First-principles data

- baddeleyite (zirconium(IV) oxide), Al at the Zr position adjacent to a H interstitial, charge -1, spin 1/2, about C1 symmetry, nucleus: Zr with 7 O at 2.03 to 2.31 Å, 3.92 Å from the atom with the most spin: PBEsol on HSE06 geometries (remark: not checked against measurements; this charge is never the stable one) quadrupolar coupling constant of ⁹¹Zr -31.6 MHz
- ordered Hf0.5Zr0.5O2 (Pc), Sc at the Hf position adjacent to Ti at the Hf position, polar orthorhombic phase, Hf and Zr in alternate (001) planes, charge 0, spin 1/2, about C1 symmetry, nucleus: Zr with 7 O at 2.02 to 2.29 Å, 2.28 Å from the atom with the most spin: r2SCAN on HSE06 geometries (remark: not checked against measurements; a lower, rearranged state exists) quadrupolar coupling constant of ⁹¹Zr -34.4 MHz